According to PW91, β-Ge3N4 [P63/m] (+3% biaxial strain in the (0001) plane) has a me* of 0.21 m_0.